La6CoPb2 (Fm-3m), (331) surface, no spin by r²SCAN → γ_surf 0.73 J m-2
O8SrThV2 (I-4m2) by the study of doping limits (r2SCAN, against HSE06's band edges) → EC − EF at the n-type doping limit 0.39 eV, p-type pinning level E_pin − E_VBM 2.51 eV
HfZr3O8 (P-1) by r²SCAN → mass per unit volume 6.84 g cm⁻³, energy above the lowest-energy combination of other phases 0 meV/atom, cohesive energy 7.60 eV per atom
Ti5CO2N2 (R-3m) by r²SCAN → elastic shear modulus 147 GPa, Young's modulus (Y) 368 GPa
LaMg2Ni9 (R-3m), (02-21) surface by RPBE → hydrogen adsorption energy calculated with the RPBE functional -0.64 eV, oxygen adsorption energy calculated with the RPBE functional -1.30 eV, DFT-RPBE ΔΔE_ads(H − O) 0.66 eV
C3Sc4 (I-43d), Se_i by r²SCAN → binding energy for single-Se insertion -2.91 eV, ΔV_rel(Se_i) 36.5 Å³, ΔM_tot of the cell on adding one Se atom 0.00 Bohr magnetons
Ga4Se3 (Pnnm) by r2SCAN+rVV10 → magnetic moment 0.00 μB per atom
In2MgS4 (Fd-3m) by r²SCAN → hydrogenic donor binding energy 50.6 meV, orbit radius of a donor electron in the hydrogenic model 12.5 Å, effective static dielectric constant seen by a point charge 11.4
ZnSnBi2 (I-42d) by r²SCAN → magnetic moment 0.00 μB per atom
PtSeSn (P2_13) by r2SCAN+rVV10 → mass per unit volume 10.45 g cm⁻³, energy above the lowest-energy combination of other phases 7 meV/atom, cohesive energy 4.70 eV per atom
CdMg5S6 (P31m) by r2SCAN+rVV10 → elastic shear modulus 20 GPa, Young's modulus (Y) 53 GPa
O7Ru2Tl2 pyrochlore by r²SCAN → bulk modulus 174 GPa
GaNaO4Si (Pna2_1) by r²SCAN → formation energy per atom -2.50 eV per atom
Y4O4S3 (Amm2) by an optimally tuned hybrid with spin-orbit coupling → calculated band gap 3.54 eV
Cu2HfIn(111) surface (Fm-3m) by r²SCAN → γ_surf 1.69 J m-2
O24RhSr8Zr7(1-10) surface (P-1) by r²SCAN → γ_surf 1.36 J m-2